TiI₄* -> TiI₃* + I* on γ-TiAl(110) with Al termination by optB88-vdW//rev-vdW-DF2 (remark: the same calculation in rev-vdW-DF2 missed its lab check; an adsorbed state has a lower form, perhaps behind a barrier; DFT didn't follow the whole path) → activation barrier from the adsorbed reactant 0.17 eV
splitting of surface-bound NO into adsorbed nitrogen and oxygen atoms on Al-terminated Al₃Ti(110) by rev-vdW-DF2 (remark: this method missed its lab check) → activation barrier from the adsorbed reactant 0.07 eV
reaction Ni(cyclo[CCHCHCHCH])(Cp)* → Ni(Cp)* + cyclo[CCHCHCHCH]* on Ni-terminated δ-Ni2Si(100) (axes b < a < c) by RPBE//rev-vdW-DF2 → activation barrier from the adsorbed reactant 0.53 eV
hydrogen transfer from adsorbed BH₂N(C(CH₃)(NCH₃))(CH₃) to the Ru(0001) surface leaving adsorbed BHN(C(CH₃)(NCH₃))(CH₃) by RPBE//rev-vdW-DF2 → activation barrier from the adsorbed reactant 0.16 eV, energy of the transition state relative to the gas-phase reactant -1.17 eV
SiF₃I_ads → SiF₃_ads + I_ads on silicon-terminated tetragonal MoSi₂(112) by rev-vdW-DF2 (remark: this method missed its lab check) → activation barrier from the adsorbed reactant 0.32 eV, energy of the transition state relative to the gas-phase reactant -0.05 eV
SiCH₃* dissociation to CH₃* + Si* at the (111) surface of copper by optB88-vdW//rev-vdW-DF2 (remark: the same calculation in rev-vdW-DF2 missed its lab check) → activation barrier from the adsorbed reactant 1.52 eV
reaction Al(Me-amd)* → Al* + Me-amd* on Al-terminated θ-CuAl2(001) precovered with 8.2 N per nm², 1.46 nm² cell, Me-amd: N,N'-dimethylacetamidinate by r2SCAN+rVV10//rev-vdW-DF2 (remark: the same calculation in rev-vdW-DF2 missed its lab check on clean surfaces' barriers; the surface itself rearranges; the saddle has no imaginary mode on a rigid slab; the search may have missed a lower arrangement of the layer; may include a further rebuilding of the surface; the barrier may be too low, as DFT didn't follow the whole path; DFT didn't follow the whole path) → activation barrier from the adsorbed reactant 1.16 eV
the reaction SiIOC(CH3)(CHC(CH3)(O))* → acac* + SiI* on Ni/Si-terminated NiSi(111), acac: acetylacetonate by RPBE//rev-vdW-DF2 (remark: the barrier may be too low, as DFT didn't follow the whole path) → activation barrier from the adsorbed reactant 0.35 eV
cleavage of hydrogen from surface-bound Ni(CH₂CHCH₂), with Ni(CH₂CHCH) and H both staying adsorbed, on NiSi₂(111) terminated by silicon by rev-vdW-DF2 (remark: this method missed its lab check; the barrier may be too low, as DFT didn't follow the whole path) → activation barrier from the adsorbed reactant 1.89 eV
the reaction Ta(NH3)F* → Ta(NH3)* + F* on N-terminated ε-TaN(10-11) by r2SCAN+rVV10//rev-vdW-DF2 (remark: the same calculation in rev-vdW-DF2 missed its lab check) → activation barrier from the adsorbed reactant 1.02 eV
*SiH₄ → *SiH₃ + *H on Mo(110) predosed with silicon to 10.7 atoms nm⁻², A = 1.12 nm² by RPBE//rev-vdW-DF2 (remark: the reactant is unbound in this method, so this means little) → activation barrier from the adsorbed reactant 0.29 eV
CH₃CH₂CH₂CH* dissociation into CH₃CH₂CH₂C* + H* on ScSi(010) (Sc/Si termination, c < a < b setting) by optB88-vdW//rev-vdW-DF2 (remark: the same calculation in rev-vdW-DF2 missed its lab check; the program warned about an electronic state) → activation barrier from the adsorbed reactant 0.86 eV
CH₂CHCHC* → CHCHCHC* + H* on Al/Ir-terminated IrAl(110) by r2SCAN+rVV10//rev-vdW-DF2 (remark: the same calculation in rev-vdW-DF2 missed its lab check) → activation barrier from the adsorbed reactant 0.81 eV
the reaction CH3F* → CH3* + F* on Rh(211) by r2SCAN+rVV10//rev-vdW-DF2 (remark: the same calculation in rev-vdW-DF2 missed its lab check; the slab's lower magnetic state isn't used) → activation barrier from the adsorbed reactant 0.97 eV, energy of the transition state relative to the gas-phase reactant 0.48 eV
*SiClCH₃ → *CH₃ + *SiCl on the Si-terminated (112) facet of tetragonal-phase WSi₂ by optB88-vdW//rev-vdW-DF2 (remark: the same calculation in rev-vdW-DF2 missed its lab check; the surface itself rearranges; a much lower path may exist) → activation barrier from the adsorbed reactant 1.37 eV
the reaction Ru(dmbd)(CO)3* → Ru(CH3C(CH)C(CH2)CH3)(CO)3* + H* on Ru/Si-terminated CsCl-type RuSi(110) precovered with 1.2 dmbd per nm², 1.7 nm² cell, dmbd: 2,3-dimethylbutadiene by rev-vdW-DF2 (remark: this method missed its lab check on clean surfaces' barriers) → activation barrier from the adsorbed reactant 1.12 eV, energy of the transition state relative to the gas-phase reactant 0.36 eV, energy of the transition state less that on the clean surface, both relative to the gas 0.16 eV
cleavage of fluorine from surface-bound SiFCH₃, with SiCH₃ and F both staying adsorbed, on Mo₃Si(110) terminated by silicon by rev-vdW-DF2 (remark: this method missed its lab check) → activation barrier from the adsorbed reactant 0.47 eV
fragmentation of surface-bound CHNH₂ into surface-bound NH₂ and CH on the Si-terminated (021) plane of C49-type TiSi₂ (a shortest, b longest) by RPBE//rev-vdW-DF2 → activation barrier from the adsorbed reactant 1.04 eV
reaction Ni(CO)4* → Ni(CO)3* + CO* on Al/Ni-terminated NiAl(110) precovered with 5.3 CH3 per nm², A = 0.94 nm² by optB88-vdW//rev-vdW-DF2 (remark: the same calculation in rev-vdW-DF2 missed its lab check on clean surfaces' barriers; the layer rearranges into a lower form than its reference; counts from the reactant's rearranged layer; the top may be too high, as its layer is in a higher form than the reactant's) → activation barrier from the adsorbed reactant 0.24 eV
SiH₃SiH* → SiH₃* + SiH* on Si-terminated NbSi₂(101̄2) by r2SCAN+rVV10//rev-vdW-DF2 (remark: the same calculation in rev-vdW-DF2 missed its lab check) → activation barrier from the adsorbed reactant 0.71 eV
surface reaction SiH₂Cl₂(a) → SiHCl₂(a) + H(a) on the Si termination of HfSi(210) (unit cell axes b < c < a) by optB88-vdW//rev-vdW-DF2 (remark: the same calculation in rev-vdW-DF2 missed its lab check; it probably has a faster way to split) → activation barrier from the adsorbed reactant 0.22 eV, energy of the transition state relative to the gas-phase reactant -1.48 eV
reaction AlH2(MeCp)* → AlH2* + (MeCp)* on Al/Sc-terminated Al3Sc(111) by optB88-vdW//rev-vdW-DF2 (remark: the same calculation in rev-vdW-DF2 missed its lab check; DFT didn't follow the whole path) → activation barrier from the adsorbed reactant 0.23 eV, energy of the transition state relative to the gas-phase reactant -1.58 eV
MoH₂* → MoH* + H* on the Mo/N-terminated β-Mo₂N(001) surface by rev-vdW-DF2 (remark: this method missed its lab check) → activation barrier from the adsorbed reactant 0.70 eV
the reaction Ti(CH3CH(CH3)O)(NH2)* → Ti(CH3CH(CH3)O)* + NH2* on N/Ti-terminated TiN(100) by RPBE//rev-vdW-DF2 → activation barrier from the adsorbed reactant 2.11 eV
the reaction CH2N* → HCN* + H* on Ni(111) by RPBE//rev-vdW-DF2 → activation barrier from the adsorbed reactant 0.99 eV
the reaction CH3CH2CH2C* → CH3CH2CHC* + H* on Si-terminated CoSi2(111) by optB88-vdW//rev-vdW-DF2 (remark: the same calculation in rev-vdW-DF2 missed its lab check) → activation barrier from the adsorbed reactant 0.81 eV
the reaction CH3Cl* → CH3* + Cl* on Si-terminated IrSi(011) (axes b < a < c) by RPBE//rev-vdW-DF2 → activation barrier from the adsorbed reactant 0.86 eV, energy of the transition state relative to the gas-phase reactant 0.92 eV
the reaction Al(C2H5)2F* → Al(C2H5)2* + F* on Al-terminated Al3Ta(110) by rev-vdW-DF2 (remark: this method missed its lab check) → activation barrier from the adsorbed reactant 0.66 eV, energy of the transition state relative to the gas-phase reactant -1.08 eV
dissociation of adsorbed WF into adsorbed W and F on W(110) by optB88-vdW//rev-vdW-DF2 (remark: the same calculation in rev-vdW-DF2 missed its lab check) → activation barrier from the adsorbed reactant 0.93 eV